Computed values

With v2-sregTM, we obtain for the (100) surface plane of BaGa [I4/mmm, no. 139] (slab thickness = 7.3 Å) a density of states N(E) averaged over approximately EF ± 0.2 eV of 1.043 states/eV per atom.
Calculations on the (110) surface plane of YScN2 [I4_1/amd, no. 141] (slab thickness = 9.9 Å) with LDA yield an ionisation energy of 3.48 eV.
With BLYP, we obtain for a neutral O interstitial in Sr2CoNbO6 [Fm-3m] (40-atom cell) a theoretical widest gap in the density of states around EF of 0.772 eV and a theoretical occupied-unoccupied gap of 0.772 eV.
With PET-OMat-S (machine-learned potential), we obtain for potassium at the lanthanum position (KLa) (next to 3 As, 2 Bi and 1 Te) in La6BiAs3Te2 [P-1, no. 2] (on 1 of 18 sublattice sites) an energy of substitution of 2.18 eV.
With HSE06, we obtain for a neutral Nb vacancy (site 2 of 2) in HfTaNbN3 [P3m1] (48-atom cell) a density of states N(E) averaged over approximately EF ± 0.4 eV of 0.244 states/eV per atom.
Calculations on the (001) surface plane of ScBiO4 [P2/c, no. 13] (slab thickness = 10.6 Å) with PBEsol yield a surface energy σ of 1.28 J/m^2.
Calculations on La4YIn5 [P4/mmm, no. 123] with PBEsol yield a bulk modulus B of 56 GPa.
With PET-MAD-S 1.6 (machine-learned potential), we obtain for ordered NbRhAs0.5P0.5 [P2_1/m, no. 11] a mean atomic volume of 14.9 Å^3/atom.
With HSE06, we obtain for sulfur at the phosphorus position (SP) (site 2 of 3) in In5GaP6 [P1, no. 1] (on 1 of 18 sublattice sites) a theoretical widest gap in the density of states around EF of 1.292 eV and a theoretical occupied-unoccupied gap of 0.000 eV.
Calculations on Zn2Ga2Al3 [C2/m, no. 12] with r2SCAN yield a lattice parameter a of 12.37 Å, a length of lattice vector b of 2.888 Å, a c-axis length of 6.668 Å, a density ρ of 5.234 g/cm3, a mean NN distance of 2.742 Å and a β (conventional cell) of 110.7 degrees.
With HSE06, we obtain for the (11-20) surface plane of ordered Mg2RhSn0.5Ge0.5 [P-6m2, no. 187] (slab thickness = 11.0 Å) a vacuum work function of 4.22 eV.
Calculations on the (110) surface plane of TbHg [Pm-3m, no. 221] (slab thickness = 5.2 Å) with PBEsol yield a surface energy σ of 0.93 J/m^2.
Calculations on a neutral Ru-on-Ta antisite in TaRuSi [Pnma] (24-atom cell) with r2SCAN+SOC yield a density of states N(E) averaged over approximately EF ± 0.4 eV of 0.506 states/eV per atom.
With HSE06, we obtain for Hf2Zr5NbN8 [P2/m, no. 10] a density of states N(E) averaged over approximately EF ± 0.4 eV of 0.268 states/eV per atom.
With vdW-DF, we obtain for the (001) surface of CrPdAs [Pnma] (15.1 Å film) a density of states N(E) averaged over approximately EF ± 0.2 eV of 0.400 states/eV per atom, a spin polarization ratio near the Fermi energy of 48.18 % and a maximum atom-resolved spin moment of 3.349 μB.
With PBEsol, we obtain for a neutral Sr vacancy in Sr2GeO4 [I4/mmm] (35-atom cell) an average outward movement of the atoms coordinating the defect site of 0.114 Å and a maximum change in position of a host atom of 0.158 Å.
With HSE06, we obtain for titanium at the vanadium position (Ti_V) (13-fold site) in V3Pd2 [I4/mmm, no. 139] (on 1 of 15 sublattice sites) an energy of substitution of -0.49 eV.
Calculations on a neutral vacant scandium site (VSc) in Sc2TiPt9 [P4/mmm, no. 123] (24-site supercell) with HISS yield a density of states N(E) averaged over approximately EF ± 0.4 eV of 0.540 states/eV per atom.
With MACE-MPA-0 (machine-learned potential), we obtain for SrBi2HfS6 [R3] a modulus of rigidity (Hill average) of 14.35 GPa, an E_Hill of 39.41 GPa, a second-order elastic constant C11 of 70.04 GPa, a second-order elastic constant C12 of 49.54 GPa, a second-order elastic constant C13 of 38.78 GPa and a second-order elastic constant C33 of 73.22 GPa.
With r2SCAN, we obtain for VCr4Mo2 [C2/m, no. 12] a density of states N(E) averaged over approximately EF ± 0.4 eV of 0.594 states/eV per atom and a formation energy referenced to the R-3m phases of VMo6 and VCr6 of 55.27 meV atom⁻¹.
Calculations on a neutral vacant tungsten site (VW) (site 3 of 3) in W3Rh5 [Amm2, no. 38] (32-site supercell) with r2SCAN+SOC yield a density of states N(E) averaged over approximately EF ± 0.4 eV of 0.761 states/eV per atom.
Calculations on the (001) surface of Sr2SnS3 [C2/c] (7.9 Å film) with r2SCAN+rVV10 yield a surface energy σ of 0.56 J/m^2.
With MACE-MPA-0 (machine-learned potential), we obtain for Tl2LiAgIBrCl2 [Pmm2, no. 25] a mean atomic volume of 31.5 Å^3/atom.
Calculations on a neutral vacant hafnium site (VHf) in HfNi9Si2 [P4/mmm, no. 123] (vs. pure elements, 48 atoms/cell) with PET-OMat-S (machine-learned potential) yield an E_f of 3.92 eV.
With PBEsol, we obtain for tin at the indium position (SnIn) in Sc3In [Pm-3m, no. 221] (on 1 of 8 sublattice sites) a density of states N(E) averaged over approximately EF ± 0.4 eV of 1.435 states/eV per atom.
With PET-OMat-S (machine-learned potential), we obtain for a neutral vacant carbon site (VC) (next to 6 Zr) in ScZrSnC [P-3m1, no. 164] (vs. pure elements, 32 atoms/cell) an E_f of 3.07 eV.
With PBEsol, we obtain for SrLaO4 [C2/m] a lattice parameter a of 14.50 Å, a length of lattice vector b of 4.038 Å, a c-axis length of 6.927 Å, a density ρ of 5.122 g/cm3, a mean NN distance of 2.015 Å and a β (conventional cell) of 111.7 degrees.
Calculations on hafnium at the titanium position (HfTi) in C15 TiCr2 (on 1 of 8 sublattice sites) with HISS yield a density of states N(E) averaged over approximately EF ± 0.4 eV of 0.373 states/eV per atom.
With HSE12, we obtain for ordered Sr0.25Ca0.75Cu [P3m1, no. 156] a density of states N(E) averaged over approximately EF ± 0.4 eV of 0.473 states/eV per atom.
With r2SCAN, we obtain for chromium at the zirconium position (CrZr) in B1 ZrN (x_Cr = 6.25%) (remark: doubtful) a net magnetic moment of the simulation cell (spin only) of 2.722 μB.
With HSE12s, we obtain for the (11-20) surface of PdNiIn3 [P-3m1] (8.9 Å film) a theoretical band gap of 0.00 eV.
With HSE06, we obtain for a neutral Se vacancy (site 3 of 4) in MgPbSn4Se6 [P2/m] (24-atom cell, from the pure elements) (remark: doubtful: it includes the strain energy of another functional's geometry) an E_f of 2.30 eV.